Computed values

At the LDA level, a hexagonal intermetallic Sr₂PdGa₃(11-20) slab (P-6m2) (film thickness 8.7 Å) shows a work function of 3.6 eV.
According to v2-sregTM, the (10-10) surface of Ca2Pd6Sb3 (P-62m) (6.6 Å film) has an electronic density of states near the Fermi level (within about 0.2 eV) of 0.701 states/eV per atom.
According to PBEsol, the (001) facet of monoclinic Pt₅B₂ (platinum boride) (C2/c) (film thickness 11.4 Å) has a specific surface energy of 1.9 J m-2.
At the HSE06 level, the Hg_Ga defect in L12 Fe₃Ga (12.5% Hg doping) (remark: doubtful: the cells may be in different spin or electronic states, so their differences needn't come from the stated change) shows an electronic density of states near the Fermi level (within about 0.4 eV) of 0.453 states/eV per atom, a spin polarization P close to the Fermi level of -40.49 %, a net spin magnetic moment per cell of 69.67 μB and a maximum atom-resolved spin moment of 3.123 μB.
According to HSE06, the (110) surface of MoRh2Al (P4/mmm) (4.0 Å film) has an electronic density of states near the Fermi level (within about 0.2 eV) of 0.825 states/eV per atom.
At the r²SCAN level, the V_Ru⁰ defect in tetragonal intermetallic Zr₂RuPd (P4/mmm) (32-site supercell) shows a mean outward relaxation of the nearest neighbours around the defect of -0.043 Å and a largest displacement magnitude among host-lattice atoms of 0.048 Å.
At the PBEsol level, the Hg_Cd defect (site 4 of 4) in monoclinic MgCd₄S₃Se₂ (Cm) (1 in every 16 substituted) (remark: doubtful: it relaxed to a cell whose proportions differ from the given one's by over 8%) shows a ΔE_sub of 0.9 eV.
According to LDA, tetragonal YHfSb (yttrium hafnium antimonide) (P4/nmm) has a lowest ω_opt(Γ) (< 0 if imaginary) of 88.17 1/cm.